Computed values

At the r2SCAN meta-GGA level, a neutral Pt-on-Sc antisite (next to 8 Pt and 6 Sc) in tetragonal Sc5Pt4Ga [P4/mmm, No. 123] (pure-element reservoirs, 40-atom supercell) (remark: doubtful) shows a formation energy of 0.84 eV. According to HSE06 hybrid DFT, a neutral vacancy on the Hf sublattice in rhombohedral strontium hafnate [R-3c, No. 167] (pure-element reservoirs, 30-atom supercell) (remark: doubtful: it includes the strain energy of another functional's geometry) has a formation energy of 19.20 eV. According to MACE-MPA-0 (machine-learned potential), a neutral vacancy on the In sublattice in trigonal Ca3Pd2In3Ge [P31m, No. 157] (pure-element reservoirs, 27-atom supercell) has a formation energy of 1.12 eV. At the r2SCAN meta-GGA level, a neutral Mg-on-Ca antisite in tetragonal CaMgAu2 [P4/mmm, No. 123] (pure-element reservoirs, 32-atom supercell) shows a formation energy of 0.61 eV. According to AM05, a neutral Cu interstitial defect in hexagonal sodium peroxide [P63/mmc, No. 194] (32-atom cell, O-rich growth conditions) (remark: doubtful: it includes the strain energy of another functional's geometry) has a formation energy of 2.29 eV. At the PET-OMAD-S+D3(BJ) (machine-learned potential) level, a neutral Se-on-S antisite (site 1 of 5) in rhombohedral Hg2Zn6S5Se3 [R3m, No. 160] (pure-element reservoirs, 48-atom supercell) shows a formation energy of 0.25 eV. At the r2SCAN+rVV10 level, a neutral Mo-on-S antisite (site 5 of 8) in monoclinic TaWMo2S8 [Pm, No. 6] (pure-element reservoirs, 24-atom supercell) shows a formation energy of 4.63 eV. At the r2SCAN-L level, a neutral Mg-on-La antisite in cubic SrMgLaIn [F-43m, No. 216] (pure-element reservoirs, 32-atom supercell) (remark: doubtful: it includes the strain energy of another functional's geometry) shows a formation energy of 0.76 eV. At the PET-OMAD-S (machine-learned potential) level, a neutral vacancy on the Si sublattice in trigonal Sc6PdSi2 [P31m, No. 157] (pure-element reservoirs, 27-atom supercell) shows a formation energy of 2.85 eV. According to r2SCAN+SOC, a neutral Mo-on-W antisite (next to 3 As and 4 P) in monoclinic W2Mo2P5As3 [Cm, No. 8] (pure-element reservoirs, 36-atom supercell) (remark: doubtful: it includes the strain energy of another functional's geometry) has a formation energy of -0.63 eV. At the PET-OMAD-S (machine-learned potential) level, a neutral S vacancy (site 2 of 4) in TaMoS4 [R3m] (24-atom cell, from the pure elements) (remark: doubtful: it includes the strain energy of another functional's geometry) shows a formation energy of 3.10 eV. According to DFT-LDA, a neutral Ti-on-Mo antisite in hexagonal TiMoN2 [P63/mmc, No. 194] (pure-element reservoirs, 32-atom supercell) (remark: doubtful: it includes the strain energy of another functional's geometry) has a formation energy of -2.42 eV. At the GAM level, a neutral vacancy on the In sublattice (site 5 of 6) in trigonal In6PAs4Sb [P3m1, No. 156] (pure-element reservoirs, 36-atom supercell) (remark: doubtful: it includes the strain energy of another functional's geometry) shows a formation energy of 0.78 eV. At the HSE06 hybrid DFT level, a neutral Si-on-Zn antisite in tetragonal CaAgZnSi2 [I-4m2, No. 119] (pure-element reservoirs, 25-atom supercell) (remark: doubtful: it includes the strain energy of another functional's geometry) shows a formation energy of 1.15 eV. According to r2SCAN meta-GGA, a neutral vacancy on the Te sublattice (3-fold site) in cubic Cr4AlTe8 [F-43m, No. 216] (pure-element reservoirs, 26-atom supercell) has a formation energy of 1.50 eV. According to MACE-MPA-0 (machine-learned potential), a neutral H interstitial in ZnAl4O7 [C2/c] (48-atom cell, from the pure elements) has a formation energy of 0.45 eV. At the DFT (PBEsol) level, a neutral Al vacancy in Mo5CuAl2 [P-4m2] (32-atom cell, from the pure elements) shows a formation energy of 3.34 eV. According to HSE06 hybrid DFT, a neutral vacancy on the S sublattice (next to 3 Cd and 1 Zn) in monoclinic Cd3Zn2S2Te3 [Cm, No. 8] (pure-element reservoirs, 30-atom supercell) (remark: doubtful: it includes the strain energy of another functional's geometry) has a formation energy of 3.31 eV. At the optB86b-vdW level, a neutral vacancy on the O sublattice (site 8 of 10) in triclinic Ta3NbO10 [P1, No. 1] (pure-element reservoirs, 28-atom supercell) (remark: doubtful: it includes the strain energy of another functional's geometry) shows a formation energy of 6.40 eV. At the DFT (PBEsol) level, a neutral vacancy on the Au sublattice (site 2 of 3) in tetragonal Ca2Au4Ga3Sn [P-4m2, No. 115] (pure-element reservoirs, 30-atom supercell) (remark: doubtful: it relaxed to a cell whose proportions differ from the given one's by over 8%) shows a formation energy of 1.08 eV. At the HSE06+D3(BJ) level, a neutral vacancy on the Ti sublattice (site 2 of 4) in trigonal HfTi4Se5Te5 [P3m1, No. 156] (pure-element reservoirs, 45-atom supercell) (remark: doubtful: it includes the strain energy of another functional's geometry) shows a formation energy of 7.35 eV. According to HSE06 hybrid DFT, a neutral Al vacancy (site 4 of 5) in Sr2AuAl7 [P4mm] (40-atom cell, from the pure elements) (remark: doubtful: it includes the strain energy of another functional's geometry) has a formation energy of 1.70 eV. According to TM, a neutral vacancy on the Zr sublattice in tetragonal ZrPd4Zn5 [P4/mmm, No. 123] (pure-element reservoirs, 40-atom supercell) (remark: doubtful: it includes the strain energy of another functional's geometry) has a formation energy of 2.67 eV. At the r2SCAN meta-GGA level, a neutral vacancy on the Pt sublattice in monoclinic PtSeTe [P21/m, No. 11] (pure-element reservoirs, 24-atom supercell) (remark: doubtful: it includes the strain energy of another functional's geometry) shows a formation energy of 1.98 eV.